Calculations on a (110) film of Pd2AuZn (about 9 Å thick, with Cu for the outermost Au) with DFT-PBEsol yield an E_vac − EF of 4.8 eV.

Calculations on a (1 0 0)-oriented surface of zirconium zinc nitride (Zr₂ZnN) [Cmcm] (8.1 Å film) with HISS yield a calculated energy band gap of 0.0 eV.

With DFT-HSE06, we obtain for L10 PtV(1 0 1) surface (19.8 Å film) an E_vac − EF of 5.0 eV.

With r²SCAN+rVV10, we obtain for a neutral H interstitial (Hᵢ) in magnesium gallium sulfide (Mg₂Ga₂S₅) [P-3m1] (36-atom cell, from the pure elements) (remark: doubtful: it includes the strain energy of another functional's geometry) a defect formation energy of 1.9 eV.

Calculations on scandium niobium bismuth arsenide (Sc₂Nb₂BiAs) [Cmcm] with DFT-r2SCAN yield a calculated energy band gap of 0.0 eV.

Calculations on a 2D slab of hafnium tin platinum selenide (HfSnPtSe₆) [Cm] (1 layer) with HSE06+D3 yield an average nearest-neighbor distance of 2.574 angstrom, a thickness between the outermost atoms of 3.182 angstrom, a length of lattice vector a of 3.744 angstrom and a unit-cell parameter b of 18.96 angstrom.

With DFT-HSE06, we obtain for HfTiBi [Pnma] a density of states N(E) averaged over approximately EF ± 0.4 eV of 0.499 states/eV per atom.

Calculations on a (1 1 0)-oriented surface of vanadium silver oxide (V₂AgO₆) [P-1] (9.9 Å film) with DFT-r2SCAN yield an E_vac − E_VBM of 7.0 eV.

With DFT (LDA), we obtain for the (11-20) surface of InAl3P2Sb2 [P3m1] (6.3 Å film) an E_vac − E_VBM of 5.3 eV.

Calculations on a (110) surface slab of intermetallic MgSc₃Pd₂ (about 12 Å thick, with Zn for the outermost Mg) with DFT-r2SCAN yield an E_vac − EF of 3.5 eV.

Calculations on ZrHfAsP(11-20) surface [R3m] (5.5 Å film) with DFT-PBEsol yield a density of states N(E) averaged over approximately EF ± 0.2 eV of 0.535 states/eV per atom.

Calculations on a sheet of PtS2Cl2 [C2/m] (3 layers) with TASK yield an E_vac − E_VBM of 7.1 eV.

With SOGGA11, we obtain for CoGe₂ (cobalt digermanide) [Fm-3m] an atomic volume of 15 Å³/atom.

With DFT-PBEsol, we obtain for substitutional Zn on the Si site (ZnSi) in PdRuGeSi [Pmn2₁] (1 in 8) a calculated HOMO-LUMO gap of 0.000 eV.

With LDA (VWN), we obtain for Hg substituting for Li in Li2O [Fm-3m] (1 in 32) a calculated largest gap near EF of 2.229 eV and a calculated HOMO-LUMO gap of 0.247 eV. In experiments on undoped Li2O (Fm-3m), the band gap is 8.0 eV (single crystal).

With DFT-HSE06, we obtain for intermetallic LaPdGa(10-10) surface [P-62m] (6.2 Å film) (remark: doubtful: it includes the strain energy of another functional's geometry) an E_surf of 1.1 J/m2.